Simulation summary

- Ba3Al2N4 (space group Pnna): DFT (r2SCAN) compression modulus 84 GPa
- cobalt borate phosphate (space group #8): r²SCAN+U compression modulus 108 GPa
- Cu2BeGeS4 (space group #82): DFT (r2SCAN) compression modulus 89 GPa
- MnFeSn4 (space group #97): DFT (r2SCAN) compression modulus 68 GPa